[transition-state theory on r2SCAN+rVV10] bare TiN(100) slab, dicarbonyl(cyclopentadienyl)(ethyl)ruthenium adsorbed on a full inhibitor layer of aniline (bound by aniline → C6H6N* + ½ H2; 4.5 per nm²), 1.78 nm² surface unit cell, gas-phase pressure of 10 Pa (remark: not checked against measurements; with estimated vibrations): log10 of the equilibrium fractional coverage by the intact molecule, ignoring reactions (250 °C) = -10.1
[transition-state theory on rev-vdW-DF2//r2SCAN+rVV10] native oxide of Co metal (wurtzite CoO(0001) model, 5.7 bridging OH groups per nm²), H2O adsorbed on a full inhibitor layer of 3-hexyne (bound by hexyne + H* → C6H11*; 2.8 per nm²), 1.40 nm² surface unit cell, gas-phase pressure of 10 Pa (remark: r2SCAN+rVV10 missed its lab check on layers' densities and losses; includes a rearrangement of the surface; this method nearly closes the oxide's gap): log10 of the equilibrium fractional coverage by the intact molecule, ignoring reactions (250 °C) = -6.4
[transition-state theory on r2SCAN+rVV10] amorphous HfO2 with 6.7 OH per nm², tetraisopropoxohafnium adsorbed, 2.39 nm² cell, gas at 10 Pa (remark: not checked against measurements; one patch of a glass that a learned potential made): log10 of the equilibrium fractional coverage by the intact molecule, ignoring reactions (250 °C) = 0.0
[transition-state theory on r2SCAN+rVV10] clean Mo(110) surface, bis(cyclopentadienyl)cobalt adsorbed, 1.12 nm² surface unit cell, gas-phase pressure of 10 Pa (remark: crowded by its periodic images; the adsorbed molecule has a nearly broken bond): log10 of the equilibrium fractional coverage by the intact molecule, ignoring reactions (250 °C) = 0.0
[transition-state theory on r2SCAN+rVV10] clean Pt(111) surface, bis(2,4-dimethylpentadienyl)ruthenium adsorbed, 1.07 nm² surface unit cell, gas-phase pressure of 10 Pa (remark: its electronic state is in doubt; the adsorbed molecule has a nearly broken bond): log10 of the equilibrium fractional coverage by the intact molecule, ignoring reactions (250 °C) = 0.0
[transition-state theory on r2SCAN+rVV10] bare TiC(100) slab, bis(ethylcyclopentadienyl)ruthenium adsorbed, 1.21 nm² surface unit cell, gas-phase pressure of 10 Pa (remark: not checked against measurements): log10 of the equilibrium fractional coverage by the intact molecule, ignoring reactions (250 °C) = -5.0
[transition-state theory on ωB97M-V//r2SCAN+rVV10] hydroxylated rutile SnO2(110), with 4.7 terminal OH and 4.7 bridging OH per nm², Mo(CO)6 adsorbed, 1.29 nm² cell, gas at 10 Pa (remark: not checked against measurements; sensitive to the slab's thickness): log10 of the equilibrium fractional coverage by the intact molecule, ignoring reactions (250 °C) = -9.1
[transition-state theory on optB88-vdW//r2SCAN+rVV10] hydroxylated w-ZnO(0001) with 5.6 bridging OH nm⁻², tetrakis(dimethylamido)hafnium adsorbed on a full inhibitor layer of aniline (bound by aniline + OH* → C6H6N* + H2O; 4.9 per nm²), less one molecule per cell,, 1.44 nm² surface unit cell, gas-phase pressure of 10 Pa (remark: not checked against measurements; the polar slab has an unscreened field; with estimated vibrations): log10 of the equilibrium fractional coverage by the intact molecule, ignoring reactions (250 °C) = -7.2